Simulation summary

compound & symmetry & functional & calculated E$_g$ [eV] \\
\hline
Al$_2$Se$_4$Sn & I4/m & HSE06 hybrid DFT & 1.22 \\